Simulation summary

formula; symmetry; system; theory; remark; result
modified-fluorite O2Ru(110) surface; -; d_slab = 3.4 Å; DFT-PBE; -; density of states within about 0.2 eV of the Fermi energy 0.819 states/eV per atom
Nb2Ru9Ta(0001) surface; P-3m1, No. 164; d_slab = 6.7 Å; DFT-PBEsol; -; density of states within about 0.2 eV of the Fermi energy 1.282 states/eV per atom
PtGa; -; (001) film, about 8 Å thick, with In for the outermost Pt; DFT (r2SCAN); doubtful; density of states within about 0.2 eV of the Fermi energy 0.346 states/eV per atom
CNTaZr(11-20) surface; P3m1, No. 156; d_slab = 9.4 Å; rev-vdW-DF2; -; density of states within about 0.2 eV of the Fermi energy 0.434 states/eV per atom
ordered Hf0.5Zr0.5N(11-20) surface; P-6m2, No. 187; d_slab = 9.5 Å; DFT-PBE; -; density of states within about 0.2 eV of the Fermi energy 0.502 states/eV per atom
Ag2CuSn(010) surface; Pm, No. 6; d_slab = 6.9 Å; DFT-PBEsol; doubtful; density of states within about 0.2 eV of the Fermi energy 0.329 states/eV per atom
CsCl-type RuSi; Pm-3m; (110) surface, 6.1 Å film; DFT (r2SCAN); -; density of states within about 0.2 eV of the Fermi energy 0.458 states/eV per atom
CoMnNiPt(110) surface; Pmm2, No. 25; d_slab = 8.5 Å; DFT (LDA); -; "density of states within about 0.2 eV of the Fermi energy 1.288 states/eV per atom; DOS spin polarization near EF -25.52 %; max. atomic spin moment ms 3.653 μB"
Hf2S(10-10) surface; P63/mmc, No. 194; d_slab = 8.8 Å; DFT-PBE; -; density of states within about 0.2 eV of the Fermi energy 0.875 states/eV per atom
Ag2Mo3(100) surface; C2/m, No. 12; d_slab = 20.4 Å; r2SCAN+SOC; -; density of states within about 0.2 eV of the Fermi energy 0.643 states/eV per atom
rock-salt NZr(001) surface; Fm-3m, No. 225; d_slab = 6.9 Å; DFT-PBEsol; -; density of states within about 0.2 eV of the Fermi energy 0.304 states/eV per atom
Nb3Sn; -; (111) slab, thickness ~7 Å, Au replacing the outermost Sn atoms; DFT-PBEsol; doubtful; density of states within about 0.2 eV of the Fermi energy 1.271 states/eV per atom
hexagonal NbSi2(0001) surface; -; d_slab = 4.4 Å; DFT-PBEsol; -; density of states within about 0.2 eV of the Fermi energy 0.558 states/eV per atom
AuHf2; -; (001) slab, thickness ~12 Å, Mn replacing the outermost Hf atoms; DFT-PBEsol; -; "density of states within about 0.2 eV of the Fermi energy 0.734 states/eV per atom; DOS spin polarization near EF -34.52 %; max. atomic spin moment ms 4.095 μB"
ordered TiSi0.5Ge0.5(010) surface; C2/m, No. 12; d_slab = 3.6 Å; DFT-PBEsol; -; density of states within about 0.2 eV of the Fermi energy 1.139 states/eV per atom
NbS8W3; Cm, No. 8; two-dimensional crystal, 1 ML; rev-vdW-DF2; -; density of states within about 0.2 eV of the Fermi energy 0.354 states/eV per atom